{"formula": "Ni1 Si1 Y1", "sg": "P4/nmm", "xc": "r²SCAN", "DOS within ~0.2 eV of EF [states/eV per atom]": 0.809, "intraband plasma frequency ωp (isotropic average) [eV]": 3.242, "Drude plasma frequency for light polarized in the basal plane [eV]": 3.495, "c-axis Drude plasma frequency [eV]": 2.666, "direction-averaged ρλ [10⁻¹⁶ Ω m²]": 14.34, "in-plane ρ0 × λ (⊥ c) [10⁻¹⁶ Ω m²]": 11.91}
{"formula": "Al1 Ir1 Ni1 Ta1", "sg": "R3m", "xc": "GGA-PBEsol", "mass density [g/cm³]": 13.44, "mean distance to the closest neighbouring atom [Å]": 2.562, "a [Å]": 4.260, "lattice parameter c [Å]": 10.82, "average Ni-site bond length (8 nearest neighbors) [Å]": 2.645}
{"formula": "Ag1 Ba1 S2 Sc1 Se1", "sg": "Cmcm", "xc": "PET-OMAD-S (machine-learned potential)", "bulk modulus K [GPa]": 53}
{"formula": "CdHgZnSe3", "sg": "Cm", "xc": "GGA-PBEsol", "min. optical phonon freq. at Γ (imag. as negative) [1/cm]": 29.80}